## Ir in place of one Ti atom 4.6 Å below the Si/Ti-terminated C54-TiSi2(131) surface, axes a < b < c
rev-vdW-DF2 results
remark: this method missed its lab check on pure metals
Ir-for-Ti substitution energy vs. solid iridium and titanium: 0.52 eV